DFT results

| formula | space group | system | theory | remark | result |
|---|---|---|---|---|---|
| orthorhombic BaCaZnP$_{2}$ | Cmc2$_{1}$ | - | PET-OMat-S (machine-learned potential) | without LO-TO splitting | top zone-centre optical mode 276 cm^-1 |
| tetragonal FePdP (100) | P4/nmm | 10.8 Å slab | PBEsol+SOC | - | DOS near E$_{F}$ (about ±0.2 eV) 0.831 states/eV per atom; max. atomic spin moment m$_{s}$ 2.017 μB; maximum absolute local orbital moment 0.082 μB |
| trigonal Au$_{3}$Cu$_{5}$Sn$_{8}$ | P$\bar{3}$m1 | $\mathrm{Cu_{Au}}^{×}$ (site 1 of 2), 48-atom supercell, elemental reference states | SG4 | doubtful: it includes the strain energy of another functional's geometry | ΔE$_{f}$ 0.50 eV |
| monoclinic Ba$_{2}$Ge$_{2}$AsP$_{3}$ | C2 | - | r2SCAN meta-GGA | - | transverse acoustic velocity v$_{T}$ in polycrystalline form 2.279 km/s; elastic Debye temperature θ$_{D}$ 253.6 K |
| tetragonal BSi$_{2}$P | I$\bar{4}$2d | - | HSE06 hybrid DFT | - | calculated E$_{g}$ 0.96 eV |
| tetragonal NaHgPS$_{4}$ (100) | I$\bar{4}$ | 6.3 Å slab | DFT-LDA | doubtful: it includes the strain energy of another functional's geometry | E$_{surf}$ 0.21 J m-2 |
| orthorhombic RuCo$_{5}$Al$_{6}$ | Cmmm | $\mathrm{Ni_{Co}}$ (site 3 of 3), Ni doping level: 20% | r2SCAN meta-GGA | - | DOS near E$_{F}$ (about ±0.4 eV) 0.386 states/eV per atom |
| orthorhombic Ni$_{6}$In$_{2}$Sn$_{3}$Sb | Pmm2 | - | DFT (PBEsol) | - | DOS near E$_{F}$ (about ±0.4 eV) 0.577 states/eV per atom; G$_{Hill}$ 51.65 GPa; Young's modulus E in the Hill approximation 136.3 GPa; polycrystalline Poisson's ratio ν (Hill average) 0.319; longitudinal sound velocity v$_{l}$ (polycrystalline) 4.719 km/s; transverse acoustic velocity v$_{T}$ in polycrystalline form 2.433 km/s |
| tetragonal Co$_{3}$Ni$_{2}$Si$_{5}$ (110) | P4/mmm | 5.9 Å slab | DFT-LDA | doubtful: it includes the strain energy of another functional's geometry | E$_{surf}$ 1.11 J m-2 |
| orthorhombic PbSe$_{2}$ | Pnnm | - | HSE06 hybrid DFT | - | calculated largest eigenvalue gap in the neighborhood of the Fermi level 0.753 eV; calculated E$_{LUMO}$ − E$_{HOMO}$ 0.753 eV |
| Zr6SiSb2 | P-62m | - | HSE06 hybrid DFT | - | DOS near E$_{F}$ (about ±0.2 eV) 0.276 states/eV per atom |
| monoclinic Ba$_{3}$SrMg$_{2}$Si$_{4}$O$_{14}$ | Cm | - | HSE06 hybrid DFT | - | E$_{f}$ -3.13 eV per atom |
| rhombohedral Ga$_{2}$Al$_{3}$N$_{5}$ | R3m | $\mathrm{V_{Ga}}^{×}$ (site 1 of 2), 40-atom supercell, elemental reference states | r²SCAN+D3(BJ)-ATM | doubtful: it includes the strain energy of another functional's geometry | ΔE$_{f}$ 7.38 eV |
| tetragonal AgCu$_{4}$ (110) | I4/mmm | 7.5 Å slab | EAM (force field) | - | E$_{surf}$ 1.20 J m-2 |
| tetragonal Ti$_{4}$MnCu | P4/mmm | - | r2SCAN meta-GGA | - | a-axis length 2.972 Å; c 10.05 Å |
| rhombohedral Sn$_{3}$Se$_{4}$ | R$\bar{3}$m | - | rVV10 | - | E$_{f}$ -0.39 eV per atom |
| LaRuIn | P-62m | - | HISS | - | calculated E$_{g}$ 0.00 eV |
| FrK2As | Fm-3m | - | r2SCAN meta-GGA | - | atomic volume 36.7 Å³ per atom |
| monoclinic TlAu$_{3}$O$_{6}$ | C2/m | - | rVV10 | - | directionally averaged hole effective mass (harmonic mean) 1.349 m₀; G$_{Hill}$ 28.52 GPa; Young's modulus E in the Hill approximation 76.25 GPa; polycrystalline Poisson's ratio ν (Hill average) 0.337 |
| tetragonal Ir$_{3}$Zn (100) | I4/mmm | 9.6 Å slab | r2SCAN meta-GGA | - | nearest-neighbor distance averaged over all atoms 2.638 Å; vertical distance between the film's topmost and bottommost nuclei 7.900 Å; shortest nearest-neighbor distance 2.597 Å |
| Cs2HfBr5I | I4mm | - | evGW0@r²SCAN | - | calculated E$_{g}$ 5.45 eV |
| orthorhombic CuAg$_{3}$V$_{4}$O$_{12}$ | Immm | - | DFT (PBEsol) | doubtful: the average over energy may be far from the value at the Fermi level itself, and can even change the other way | DOS near E$_{F}$ (about ±0.4 eV) 0.377 states/eV per atom |
| Sr4CaO5 | I4/m | (110) surface, 22.6 Å film | HSE06 hybrid DFT | - | calculated E$_{g}$ 3.35 eV |
| trigonal K$_{3}$TiNb$_{2}$O$_{9}$ | P$\bar{3}$m1 | $\mathrm{V_{K}}^{×}$ (site 2 of 2), 30-atom supercell, elemental reference states | HSE06 hybrid DFT | doubtful: it includes the strain energy of another functional's geometry | ΔE$_{f}$ 5.25 eV |
| Fe5Pt3Pd2 | P4/mmm | (101) surface, 10.6 Å film | r2SCAN meta-GGA | - | E$_{surf}$ 2.05 J m-2 |
| trigonal Mg$_{4}$Rh$_{2}$Ag$_{3}$ (10$\bar{1}$0) | P$\bar{3}$m1 | 7.7 Å slab | DFT (PBEsol) | - | work function 3.97 eV |
| orthorhombic TaW$_{2}$Mo (010) | Imm2 | 4.5 Å slab | r²SCAN+SOC | - | E$_{surf}$ 3.18 J m-2 |
| tetragonal Co$_{4}$ZnGa$_{3}$ (110) | P4/mmm | 8.0 Å slab | HSE06 hybrid DFT | - | net magnetization 0.74 Bohr magnetons per atom |
| Cd3ZnSeTe3 | Pmm2 | Bi substituting for Te (next to 3 Cd and 1 Zn), 1 in 12 | DFT-LDA | doubtful | total spin moment m$_{s}$ of the cell 0.000 μB; max. atomic spin moment m$_{s}$ 0.000 μB |
| triclinic HfTiCr$_{6}$C$_{4}$N$_{4}$ | P$\bar{1}$ | - | DFT (PBEsol) | doubtful: it relaxed to a cell whose proportions differ from the given one's by over 8% | atomic volume 8.8 Å³ per atom |
| Zr4Ti4Zn4Ga3Si | I222 | - | DFT (PBEsol) | - | calculated E$_{g}$ 0.00 eV |
| monoclinic PtTa$_{2}$Te$_{5}$Se | Cm | - | rVV10 | - | DOS near E$_{F}$ (about ±0.4 eV) 0.262 states/eV per atom; enthalpy of mixing ΔH$_{mix}$ from the C2/m end members PtTa$_{2}$Se$_{6}$ and PtTa$_{2}$Te$_{6}$ 6.481 meV per atom |